Calculations on NaPb2 [P-3m1] with GGA-PBEsol yield an E_f of -0.11 eV per atom.
With Boltzmann equation in r²SCAN, we obtain for CuTa3O8 [Ibam] (temperature: 300) an isotropic average of the lattice thermal conductivity tensor at 300 K (Boltzmann transport, r2SCAN meta-GGA) of 4.56 W/m-K, a r2SCAN phonon thermal conductivity κ_ph in the direction of poorest heat conduction at 300 K of 3.51 W/m-K, a lattice thermal conductivity anisotropy κ_max/κ_min at 300 K (r2SCAN) of 1.6, a mean relative phonon linewidth at 300 K (r2SCAN) of 2.5 % and a ratio of coherence conductivity κ_c to total lattice thermal conductivity κ_L at 300 K (BTE with the r2SCAN functional) of 15.35 %.
With r²SCAN, for the best-conducting or the mean polarisation, we obtain for Cs3 Ge1 [I-43m] (wavelength: 555, thickness: 200) an energy of the first plasmon for the polarisation of highest conductivity or averaged over polarisations of 1.46 eV.
With HSE06+D3, we obtain for Li2 Mg4 Si2 Te1 [P-3m1] an E_f of -0.49 eV per atom.